Calculated properties

crystal  symmetry  system  theory  theoretical band gap Eg [eV]
ZrMoN2  P-6m2  (11-20) facet, 5.5-Å-thick slab  revPBE  0.00
potassium hydride  Fm-3m  (110) facet, 4.0-Å-thick slab  HSE06 hybrid DFT  3.35